Calculated properties

gaseous CH2Br2, name: dibromomethane | B2GP-PLYP-D3(BJ)//ωB97X-D3(BJ) | vertical ionization energy 10.32 eV
gaseous Ti(OMe), name: methoxotitanium | CCSD(T)//ωB97X-D3(BJ) (remark: not checked against measurements; a ground state's spin is unsure) | vertical ionization energy 6.38 eV | AIE 6.00 eV | E(neutral) − E(anion) with both at the neutral equilibrium geometry 0.82 eV | adiabatic electron affinity (AEA) 0.88 eV
gaseous SnOCl, name: chlorooxotin | CCSD(T)//ωB97X-D3(BJ) (remark: not checked against measurements) | vertical ionization energy 10.31 eV | adiabatic ionisation potential (AIP) for forming the rearranged cation 8.65 eV | E(neutral) − E(anion) with both at the neutral equilibrium geometry 3.04 eV | adiabatic electron affinity (AEA) 3.41 eV | vertical electron detachment energy of the anion 3.72 eV
gaseous B(SMe)3, name: tris(methanethiolato)borane | B2GP-PLYP-D3(BJ)//ωB97X-D3(BJ) (remark: not checked against measurements) | vertical ionization energy 8.69 eV | AIE 8.60 eV
gaseous SiH2(OSiMe3), name: dihydrido(trimethylsiloxo)silicon | ωB97M-V//ωB97X-D3(BJ) (remark: not checked against measurements) | vertical ionization energy 7.75 eV | AIE 6.55 eV | E(neutral) − E(anion) with both at the neutral equilibrium geometry 0.62 eV | adiabatic electron affinity (AEA) 1.40 eV | vertical electron detachment energy of the anion 2.13 eV
gaseous TeCl(SH), name: chloro(sulfanyl)tellurium | PBE0-D3(BJ)//ωB97X-D3(BJ) (remark: not checked against measurements) | vertical ionization energy 8.72 eV | AIE 8.51 eV | E(neutral) − E(anion) with both at the neutral equilibrium geometry 0.64 eV | adiabatic electron affinity (AEA) 2.03 eV | vertical electron detachment energy of the anion 3.35 eV
gaseous Rh(SiH3)(CO)3, name: tricarbonyl(silyl)rhodium | ωB97M-V//ωB97X-D3(BJ) (remark: not checked against measurements) | vertical ionization energy 8.52 eV | AIE 8.07 eV | E(neutral) − E(anion) with both at the neutral equilibrium geometry 1.12 eV | adiabatic electron affinity (AEA) 1.47 eV | vertical electron detachment energy of the anion 2.34 eV
gaseous SiI2, name: diiodosilylene | ωB97M-V//ωB97X-D3(BJ) | vertical ionization energy 8.96 eV | AIE 8.76 eV
gaseous Rh(Me-amd), name: (N,N'-dimethylacetamidinato)rhodium | B2GP-PLYP-D3(BJ)//ωB97X-D3(BJ) (remark: not checked against measurements; a ground state's spin is unsure; spin-contaminated) | vertical ionization energy 6.49 eV | AIE 6.23 eV | adiabatic electron affinity (AEA) 0.37 eV
gaseous MoF5(OH), name: pentafluoro(hydroxo)molybdenum | ωB97M-V//ωB97X-D3(BJ) (remark: not checked against measurements) | vertical ionization energy 13.74 eV | AIE 11.75 eV | E(neutral) − E(anion) with both at the neutral equilibrium geometry 3.21 eV | adiabatic electron affinity (AEA) 3.89 eV | vertical electron detachment energy of the anion 4.46 eV
gaseous POI, name: iodooxophosphorus | r2SCAN-D4//ωB97X-D3(BJ) (remark: not checked against measurements) | vertical ionization energy 9.88 eV | AIE 9.72 eV | E(neutral) − E(anion) with both at the neutral equilibrium geometry 1.49 eV | adiabatic electron affinity (AEA) 1.85 eV | vertical electron detachment energy of the anion 1.97 eV
gaseous AlF3(OMe2), name: (dimethyl ether)trifluoroaluminium | PBE0-D3(BJ)//ωB97X-D3(BJ) (remark: not checked against measurements) | vertical ionization energy 12.12 eV | adiabatic IP (cation fragments into a weakly bound complex) 10.73 eV
gaseous n-C3F7, name: heptafluoropropyl radical | PBE0-D3(BJ)//ωB97X-D3(BJ) (remark: not checked against measurements) | vertical ionization energy 10.41 eV | E(neutral) − E(anion) with both at the neutral equilibrium geometry 0.85 eV | vertical electron detachment energy of the anion 2.82 eV
gaseous GeHFCl, name: chlorofluorogermyl radical | ωB97M-V//ωB97X-D3(BJ) (remark: not checked against measurements) | vertical ionization energy 9.66 eV | AIE 8.50 eV | E(neutral) − E(anion) with both at the neutral equilibrium geometry 2.05 eV | adiabatic electron affinity (AEA) 2.88 eV | vertical electron detachment energy of the anion 3.41 eV
gaseous Zn(NiPr2), name: (diisopropylamido)zinc | PBE0-D3(BJ)//ωB97X-D3(BJ) (remark: not checked against measurements) | vertical ionization energy 7.06 eV | E(neutral) − E(anion) with both at the neutral equilibrium geometry 0.95 eV | adiabatic electron affinity (AEA) 1.23 eV | vertical electron detachment energy of the anion 1.58 eV
gaseous VO(OMe)2, name: dimethoxooxovanadium | PBE0-D3(BJ)//ωB97X-D3(BJ) (remark: not checked against measurements) | vertical ionization energy 8.42 eV | AIE 8.12 eV | E(neutral) − E(anion) with both at the neutral equilibrium geometry 0.60 eV | adiabatic electron affinity (AEA) 1.19 eV | vertical electron detachment energy of the anion 1.76 eV
gaseous CrO2Br, name: bromodioxochromium | r2SCAN-D4//ωB97X-D3(BJ) (remark: not checked against measurements; the double hybrid and the other functionals disagree) | vertical ionization energy 10.37 eV
gaseous CCl2I2, name: dichlorodiiodomethane | ωB97M-V//ωB97X-D3(BJ) | vertical ionization energy 9.40 eV
gaseous Te(SiMe3)2, name: bis(trimethylsilyl)tellurium | ωB97M-V//ωB97X-D3(BJ) (remark: not checked against measurements) | vertical ionization energy 7.65 eV | AIE 7.30 eV
gaseous Al(SiH3), name: (silyl)aluminium | PBE0-D3(BJ)//ωB97X-D3(BJ) (remark: not checked against measurements) | vertical ionization energy 7.52 eV | AIE 7.30 eV | E(neutral) − E(anion) with both at the neutral equilibrium geometry 0.73 eV | adiabatic electron affinity (AEA) 0.82 eV | vertical electron detachment energy of the anion 0.85 eV
gaseous ZnCl2(OMe2), name: dichloro(dimethyl ether)zinc | ωB97M-V//ωB97X-D3(BJ) (remark: not checked against measurements) | vertical ionization energy 10.78 eV | AIE 10.09 eV | adiabatic electron affinity EA_ad (anion fragments into a weakly bound complex) 0.63 eV | VDE (anion optimizes to a loose complex of fragments) 2.57 eV
gaseous GaO(OH), name: hydroxooxogallium | PBE0-D3(BJ)//ωB97X-D3(BJ) (remark: not checked against measurements) | vertical ionization energy 10.03 eV | AIE 9.80 eV | E(neutral) − E(anion) with both at the neutral equilibrium geometry 0.64 eV | adiabatic electron affinity (AEA) 1.29 eV | vertical electron detachment energy of the anion 2.45 eV
gaseous B(SiCl3)Cl2, name: dichloro(trichlorosilyl)borane | PBE0-D3(BJ)//ωB97X-D3(BJ) (remark: not checked against measurements) | vertical ionization energy 10.43 eV | AIE 9.72 eV | E(neutral) − E(anion) with both at the neutral equilibrium geometry 1.19 eV | adiabatic electron affinity (AEA) 1.69 eV | vertical electron detachment energy of the anion 2.17 eV
gaseous Si(NMe2)3(OMe), name: tris(dimethylamino)(methoxy)silane | r2SCAN-D4//ωB97X-D3(BJ) (remark: not checked against measurements) | vertical ionization energy 7.12 eV | AIE 6.78 eV